{"formula": "Ru2InSn", "sg": "P4/mmm", "xc": "r2SCAN", "theoretical band gap [eV]": 0.0}
{"formula": "BaNbP2O8", "sg": "C2/m", "xc": "HSE06", "remark": "doubtful: a missing or small moment may come from starting with too little spin, or none", "theoretical band gap [eV]": 0.0}
{"formula": "Mg2PtAl", "sg": "P63/mmc", "xc": "LDA", "theoretical band gap [eV]": 0.0}
{"formula": "SnHg4Se2Te3", "sg": "R3m", "xc": "HISS", "theoretical band gap [eV]": 0.0}